DFT results

an Ir(111) coating on TaN-terminated TaN(10−11) (tungsten carbide structure) was studied in r2SCAN+rVV10, where its interlayer distance at the interface equals 2.14 Å.
Within r2SCAN+rVV10, an Ir(111) coating on YOF(0001) (rhombohedral oxyfluoride type) is found to have an interlayer distance at the interface of 2.43 Å.
Within r2SCAN+rVV10, Pt(001) on CaO(001) (rock salt structure) is found to have an interlayer distance at the interface of 2.44 Å.
TiAl(101) on ZnGa2O4(001) (spinel structure) was studied in r2SCAN+rVV10, where its interlayer distance at the interface equals 1.59 Å.
Within r2SCAN+rVV10, a Tl(0001) coating on La2O3(0001) (A-type sesquioxide type) is found to have an interlayer distance at the interface of 2.86 Å.
Within r2SCAN+rVV10, an Al(111) coating on V-terminated V2AlC(0001) (211 MAX type) is found to have an interlayer distance at the interface of 2.11 Å.
Within r2SCAN+rVV10, a Ni(111) coating on GeO2(0001) (quartz structure) is found to have an interlayer distance at the interface of 2.78 Å.
Within r2SCAN+rVV10, an Au(001) coating on WO3(001) (monoclinic tungsten trioxide type) is found to have an interlayer distance at the interface of 1.90 Å.
a CoAl(110) coating on SiC(110) (zinc blende structure) was studied in r2SCAN+rVV10, where its interlayer distance at the interface equals 1.84 Å.
Within r2SCAN+rVV10, an Ag(001) coating on Si-terminated La2SiO5(010) (X1 oxyorthosilicate type) is found to have an interlayer distance at the interface of 2.12 Å.
Within r2SCAN+rVV10, a Pd(001) coating on BaSO4(001) (baryte type) is found to have an interlayer distance at the interface of 2.10 Å.
Within r2SCAN+rVV10, a Mg(0001) coating on YTaO4(010) (M′-fergusonite type) is found to have an interlayer distance at the interface of 2.16 Å.
Cu(001) on TiO2-ended SrTiO3(001) (cubic perovskite structure) was studied in r2SCAN+rVV10, where its interlayer distance at the interface equals 2.09 Å.
a CuPd(110) coating on MgO(110) (rock salt type) was studied in r2SCAN+rVV10, where its interlayer distance at the interface equals 2.16 Å.
Within r2SCAN+rVV10, a Co(0001) coating on CaF2(110) (fluorite type) is found to have an interlayer distance at the interface of 2.38 Å.
In(101) on ZrO2-ended BaZrO3(001) (cubic perovskite structure) was studied in r2SCAN+rVV10, where its interlayer distance at the interface equals 2.68 Å.
a Cu(111) coating on Ta2O5(110) (B-type pentoxide type) was studied in r2SCAN+rVV10, where its interlayer distance at the interface equals 2.04 Å.
Within r2SCAN+rVV10, a TiN(001) coating on YTaO4(−111) (M′-fergusonite type) is found to have an interlayer distance at the interface of 1.92 Å.
a Rh(001) coating on N-terminated Ta2N(11−21) (ε-Fe2N type) was studied in r2SCAN+rVV10, where its interlayer distance at the interface equals 1.39 Å.
a La(111) coating on CaF2(110) (fluorite type) was studied in r2SCAN+rVV10, where its interlayer distance at the interface equals 2.68 Å.
a W(110) coating on CuAlO2(01−12) (delafossite type) was studied in r2SCAN+rVV10, where its interlayer distance at the interface equals 1.82 Å.
Within r2SCAN+rVV10, a Cu3Au(111) coating on LaAlO3(10−14) (rhombohedral perovskite type) is found to have an interlayer distance at the interface of 1.99 Å.
Within r2SCAN+rVV10, Rh(001) on CdF2(111) (fluorite structure) is found to have an interlayer distance at the interface of 2.07 Å.
a CuPd(110) coating on GeO2(100) (rutile structure) was studied in r2SCAN+rVV10, where its interlayer distance at the interface equals 2.11 Å.
an Au(001) coating on Ga2O3(0001) (corundum structure) was studied in r2SCAN+rVV10, where its interlayer distance at the interface equals 2.13 Å.
an AgMg(110) coating on Hf-terminated SrHfO3(010) (orthorhombic perovskite type) was studied in r2SCAN+rVV10, where its interlayer distance at the interface equals 2.00 Å.
Al(111) on Mo2C(101) (ζ-Fe2N structure) was studied in r2SCAN+rVV10, where its interlayer distance at the interface equals 1.63 Å.
a Ru(0001) coating on TiO2(110) (rutile structure) was studied in r2SCAN+rVV10, where its interlayer distance at the interface equals 1.77 Å.
Within r2SCAN+rVV10, a Bi(0001) coating on TiO2(101) (anatase structure) is found to have an interlayer distance at the interface of 2.43 Å.
W(110) on TiO2-ended SrTiO3(001) (cubic perovskite structure) was studied in r2SCAN+rVV10, where its interlayer distance at the interface equals 2.11 Å.
a RuAl(110) coating on SrO(110) (rock salt type) was studied in r2SCAN+rVV10, where its interlayer distance at the interface equals 2.30 Å.
an Ag(111) coating on TaN(001) (rock salt structure) was studied in r2SCAN+rVV10, where its interlayer distance at the interface equals 2.64 Å.